Computed values

r2SCAN+U run on AlO₃Ti [Pnma] finished: formation energy = -3.21 eV per atom
r2SCAN meta-GGA run on GaIn₃N₄ [Cm] finished: formation energy = -0.19 eV per atom
rev-vdW-DF2 run on CuGeLi₃S₄ [P4̄2m] finished: formation energy = -0.81 eV per atom
r2SCAN meta-GGA run on Au₂Be₃ [I4/mmm] finished: formation energy = -0.04 eV per atom